* monoclinic ordered Zn0.5Cd0.5Sn2O3 (Pm), P = 5 GPa: GGA-PBEsol V/N 14.6 A^3/atom
* orthorhombic Pt4In (Imma): GGA-PBEsol minimum optical phonon frequency ω_min at the Γ point (imaginary modes negative) 26.11 cm⁻¹
* trigonal AuAgCl6 (P312), ε_biax = +1.5% in the (0001) plane: GGA-PBEsol strain energy 1.154 meV per atom, ⟨σ∥⟩ (tension positive) 0.635 GPa
* stillwellite-type lead borophosphate: HSE06+BSE lowest direct exciton binding energy 0.798 eV, first bright exciton energy EX 5.508 eV, strong-absorption onset (α = 10 μm⁻¹) 5.414 eV, reflectivity R(λ = 589 nm) 10.93 %, index of refraction at 589 nm 1.988